Within r²SCAN, interstitial chlorine in GGG (Gd<sub>3</sub>Ga<sub>5</sub>O<sub>12</sub>) (space group Ia-3d, No. 230) (remark: with one O atom pushed out of its site, with the framework broken) is found to have a binding energy of a single interstitial Cl atom of -4.21 eV.
Within r²SCAN, interstitial chlorine in Co4 Ni3 (space group P6<sub>3</sub>/m, No. 176) is found to have a binding energy of a single interstitial Cl atom of -4.64 eV, a change in cell volume induced by one extra chlorine atom of 23.4 Å^3 and a change in the cell's net magnetic moment due to a single chlorine interstitial of -0.03 μB.
Interstitial chlorine in B1 N1 Zr2 (space group Cmcm, No. 63) was studied in r²SCAN, where its binding energy of a single interstitial Cl atom equals -3.63 eV, its change in cell volume induced by one extra chlorine atom equals 17.7 Å^3 and its change in the cell's net magnetic moment due to a single chlorine interstitial equals 0.00 μB.
Interstitial chlorine in Hf1 Pd6 Ti1 (space group P6<sub>3</sub>/mmc, No. 194) was studied in r²SCAN, where its binding energy of a single interstitial Cl atom equals -3.08 eV, its change in cell volume induced by one extra chlorine atom equals 25.3 Å^3 and its change in the cell's net magnetic moment due to a single chlorine interstitial equals 0.00 μB.
Interstitial Cl in Rh2As (space group Pnma) was studied in r²SCAN, where its binding energy of a single interstitial Cl atom equals -3.56 eV, its change in cell volume induced by one extra chlorine atom equals 34.2 Å^3 and its change in the cell's net magnetic moment due to a single chlorine interstitial equals 0.00 μB.
Interstitial chlorine in nickel digermanide (NiGe<sub>2</sub>) (space group Cmce, No. 64) was studied in r²SCAN (remark: with the framework broken), where its binding energy of a single interstitial Cl atom equals -2.57 eV.
Within r²SCAN, interstitial chlorine in Hf1 N4 Sc3 (space group Cmmm, No. 65) (remark: with the framework broken) is found to have a binding energy of a single interstitial Cl atom of -6.10 eV.
Within LDA, interstitial chlorine in C2 Nb1 Ti3 (space group R-3m, No. 166) is found to have a binding energy of a single interstitial Cl atom of 1.98 eV, a change in cell volume induced by one extra chlorine atom of 12.4 Å^3 and a change in the cell's net magnetic moment due to a single chlorine interstitial of 0.00 μB.
Interstitial Cl in CaMg4Au2 (space group P42/mnm) was studied in r²SCAN, where its binding energy of a single interstitial Cl atom equals 1.87 eV, its change in cell volume induced by one extra chlorine atom equals 16.5 Å^3 and its change in the cell's net magnetic moment due to a single chlorine interstitial equals 0.00 μB.